| crystal | symmetry | case | method | remark | result | experiment |
|---|---|---|---|---|---|---|
| In₂Pd₆B | Fm3̄m | - | DFT (r2SCAN) | - | Poisson's ratio (Hill average) 0.402; longitudinal speed of sound in a polycrystal 4.409 km/s; transverse speed of sound in a polycrystal 1.789 km/s; elastic Debye temperature 243.4 K | - |
| Pd₆Au₅Ag | P2/m | - | TM | doubtful: the average over energy may be far from the value at the Fermi level itself, and can even change the other way | density of states within about 0.4 eV of the Fermi level 0.785 states/eV per atom | - |
| WO₃ | P4̄2₁m | [001] axis strained uniaxially by -1.6% | SOGGA11 | doubtful | mean electron mass 0.32 m_e | unstrained WO3 (P21/c): electron mass = 0.9 m_e (298 K, approximate value) |
| Cr3Si-type Nb₃Al | - | - | DFT (r2SCAN) | - | volume 17 Å³/atom | - |
| Au₆Mn₅ | Immm | - | PBEsol+DMFT | not the ground state | largest lasting moment of a d shell in the paramagnet 3.902 μB; largest instantaneous moment of a d shell 3.986 μB | - |
| Lu₂InSi₂ | Immm | - | PET-OMat-S (machine-learned potential) | - | energy of formation -0.6 eV/atom | - |
| Cd₃N₂ | R3̄c | - | DFT (LDA) | doubtful: it includes the strain energy of another functional's geometry | energy of formation 0.4 eV/atom | Cd3N2 (Ia-3): formation enthalpy = 158 kJ/mol, or 0.328 eV/atom (298 K) |
| Mg2Zn5S5Se2 | Cm | - | hybrid DFT (HSE06) | - | theoretical smallest direct gap 3.120 eV; median energy of the optical transitions 7.298 eV | - |
| NbCu₇ | Fm3̄m | - | DFT (PBEsol) | doubtful: a missing or small moment may come from starting with too little spin, or none | density of states within about 0.2 eV of the Fermi level 1.012 states/eV per atom; largest spin moment on one atom 0.000 μB | - |
| CdAuSb | P6₃mc | using the MgAuSb cell parameters | MACE-MPA-0 (machine-learned potential) | - | bulk modulus 73 GPa | - |
| La2Al2Pb3Ge | P3m1 | +0.8% uniaxial strain along [11-20] | DFT (r2SCAN) | - | density of states within about 0.2 eV of the Fermi level 0.503 states/eV per atom | - |
| Au3PO4 | P-43m | - | DFT (r2SCAN) | - | density of states within about 0.2 eV of the Fermi level 0.245 states/eV per atom | - |
| C₂₀H₂₈F₂O₄ | P2₁/c | - | rVV10 | - | density 1.371 g/cm³; mean distance to the nearest neighbour 1.181 Å; lattice constant c 11.33 Å; β of the conventional cell 114.1 °; mean distance from the F site to its first shell of neighbours 1.373 Å | - |
| ZrNbGa₄ | P6/mmm | - | RPA@r2SCAN | - | energy of formation -0.3 eV/atom | - |
| PtRh₃Cu₂Al₁₀ | Amm2 | using the Ag₃PtCu₂Al₁₀ cell parameters | DFT (r2SCAN) | - | mean distance to the nearest neighbour 2.611 Å; mean distance from the Rh site to its 12 nearest neighbours 2.712 Å | - |
| CoIn | Pm3̄m | - | r2SCAN-L | - | net moment 0.3 μB/atom | - |